Crystal & Symmetry & Case & Method & Remark & Mean tensile surface stress (τ_11 + τ_22)/2 [N/m] \\
\hline
Sc2GeS4 & Pnma, #62 & (1 0 0) surface plane, terminated by S over Ge & r²SCAN & - & -0.2 \\
Fe6Si & R-3m & (10-17) surface, ending in Fe6Si over Fe6Si & r²SCAN & - & 2.0 \\
C12H10Cl3N2Sb & P-1 & (1-10) surface, ending in H over Cl & r²SCAN+rVV10 & - & -0.1 \\
K2NdP2S7 & P21/c & (10-2) surface, ending in K over S & r²SCAN+rVV10 & 4f levels left out & 0.3 \\
hexagonal nickel nitride & - & (0001) surface plane, terminated by a half-occupied layer of N over 3 Ni & r²SCAN & - & 2.6 \\
Ni7Co3 & C2/m, #12 & (1 1 -2) surface plane, terminated by Ni7Co3 over Ni7Co3 & r²SCAN & - & 2.2 \\
Fe3S & I-4, #82 & (1 0 0) surface plane, terminated by Fe over S, Fe, Fe and Fe & r²SCAN & - & 0.5 \\
NbO2 & C2/m & (20-1) surface, ending in NbO over O & r²SCAN & - & -0.8 \\
La3Au3Bi4 & I-43d & (110) surface, ending in half a plane of Bi over LaAu & r²SCAN+rVV10 & - & 1.1 \\
In4Pd2Sc & P4/mmm, #123 & (0 0 1) surface plane, terminated by a half-occupied layer of Pd over 2 In & r²SCAN & - & -1.4 \\
AgRu(SO4)2 & C2/m & (10-1) surface, ending in O over 3 O & r²SCAN & - & 0.9 \\
MoZrN2 & Pnma, #62 & (1 0 0) surface plane, terminated by Zr over N, N and Mo & r²SCAN & - & 1.3 \\
HfRhCu2 & I4/mmm & (101) surface, ending in half a plane of Hf over Cu & r²SCAN & - & 1.8 \\
Sc5SiS5 & C2/m & (001) surface, ending in half a plane of S over ScS & r²SCAN & - & 0.3 \\
double perovskite RhZnLa2O6 & - & (1 1 -3) surface plane, terminated by O over 3 O & r²SCAN & - & 0.7 \\
rocksalt gadolinium monotelluride & - & (1 1 0) surface plane, terminated by GdTe over GdTe & r²SCAN+rVV10 & - & 1.0 \\